Computed values

According to rigid-ion Morse (force field), argutite (germania) (+1.5% (110) biaxial strain) (remark: without LO-TO splitting) has a highest Γ-point phonon frequency of 952 cm-1. When unstrained GeO2 (rutile, P42/mnm) is measured, the highest zone-centre phonon is 870 cm⁻¹ (single crystal, B2g, Raman).

According to LDA, PbHfO2S (space group P4/mmm) (at 3 GPa) has a calculated electronic band gap of 1.3 eV.

At the LDA level, rutile tin dioxide shows a m<sub>e</sub>* of 0.17 mₑ. Experiment gives it an electron mass of 0.3 m_e (density-of-states).

According to MACE-MPA-0 (machine-learned potential), cubic STO (space group Pm-3m) (uniaxial [110] strain of +1.2%) has an energy relative to the unstrained structure of 1.460 meV atom⁻¹ and a longitudinal stress in uniaxial tension (+) or compression (−) of 3.167 GPa.

According to PBE+D3, monoclinic AgZn<sub>2</sub>GaO<sub>4</sub> (space group P2/m) (4 GPa) has a m<sub>e</sub>* of 0.35 mₑ.

According to LDA, titanium nitride (+3% (110) biaxial strain) has a N(E) within ~0.2 eV of E<sub>F</sub> of 0.419 states/eV per atom, a mean magnitude of the group velocity on the Fermi surface of 6.975 10⁵ m/s, an energy relative to the unstrained structure of 31.28 meV atom⁻¹ and an average in-plane stress (tensile positive) of 17.51 GPa.

At the PBEsol level, trigonal HgZnSe<sub>2</sub> (space group P3m1) (uniaxial [0001] strain of -1%) shows a mean ε<sub>trans</sub> of 0.321 %.

According to SCAN, AlBN2 (space group P3m1) (remark: doubtful: it includes the strain energy of another functional's geometry) has a ΔE<sub>f</sub> of -1.1 eV atom⁻¹.